DFT results

Task: estimate the PET-OMat-S (machine-learned potential) result for Ti2Co2NiSi4 (P-3m1).
Answer: formation energy from the elements -0.53 eV/atom

Task: estimate the DFT-r2SCAN result for a substitutional arsenic impurity at the germanium site (8-fold site) in tetragonal CaZn4Ge3 (P4/mmm) (substitution level 1/12).
Answer: lattice parameter a 4.363 Å, c 7.877 Å, mean dopant-site bond length (CN = 8) 2.647 Å and per-atom volume change ΔV/V0 0.726 %

Task: estimate the DFT-r2SCAN result for tetragonal SrZn2GeSi (I4mm).
Answer: mean density of states in a window of roughly ±0.4 eV centred on EF 0.182 states/eV per atom

Q: What does MACE-MPA-0 (machine-learned potential) give for a neutral vacancy on the nitrogen sublattice (site 3 of 5) in monoclinic Ga8N7P (Cm) (32-atom simulation cell, with respect to the elemental phases)?
A: The formation energy is 2.93 eV.

Q: What does v2-sregTM give for cubic Y4Ir7Ge6 (Im-3m)?
A: The mean density of states in a window of roughly ±0.4 eV centred on EF is 0.382 states/eV per atom.

Task: estimate the DFT-PBEsol result for a (110)-oriented surface of orthorhombic SrAg2GeS4 (Pmn2_1) (10.6 Å thick).
Answer: surface energy 0.25 J m-2

Q: What does r²SCAN+SOC give for La2PdSi3 (Fmmm)?
A: The mean density of states in a window of roughly ±0.4 eV centred on EF is 0.435 states/eV per atom.

Q: What does DFT-HSE06 give for Pd substituting for Pt in PtNi3GeSi3 (R3) (1 in 4)?
A: The substitution energy E_sub is 0.07 eV.

Task: estimate the DFT-HSE06 result for the (010) surface of La2PtCuGe4 (Amm2) (8.7 Å film).
Answer: calculated VBM–CBM gap 0.00 eV

Task: estimate the OFR2 result for orthorhombic Zr2Zn3Al2Sn (F222).
Answer: mean density of states in a window of roughly ±0.4 eV centred on EF 0.260 states/eV per atom

Task: estimate the DFT-HSE06 result for a substitutional titanium impurity at the zirconium site in cubic ZrCuGa (F-43m) (substitution level 1/8).
Answer: substitution energy E_sub 0.74 eV

Q: What does DFT-r2SCAN give for rhombohedral Ta7Fe6 (R-3m) (remark: doubtful)?
A: The volume is 14.8 Å3/atom.

Task: estimate the DFT-r2SCAN result for a substitutional iron impurity at the chromium site in monoclinic TaCrGa (C2/m) (substitution level 1/12) (remark: doubtful).
Answer: substitution energy E_sub -1.30 eV

Q: What does DFT-r2SCAN give for a (10-10)-oriented surface of hexagonal La3RhAg2In3 (P-62m) (19.5 Å thick)?
A: The surface energy is 0.85 J m-2.

Q: What does DFT-r2SCAN give for monoclinic CaCdFe2Ge4O12 (C2)?
A: The volumetric mass density is 5.128 g/cc, the average nearest-neighbour interatomic distance is 1.838 Å, the lattice parameter a is 10.14 Å, the lattice parameter b is 9.092 Å, the c is 5.381 Å and the β (conventional cell) is 102.8 deg.

Q: What does DFT-HSE06 give for Mn substituting for Ta (site 2 of 3) in Ta5Rh (P4/mmm) (1 in 20)?
A: The mean density of states in a window of roughly ±0.4 eV centred on EF is 0.674 states/eV per atom, the spin polarization P close to the Fermi level is 5.44 %, the net μ_spin per cell is 4.255 Bohr magnetons and the highest spin moment of any atom is 4.252 Bohr magnetons.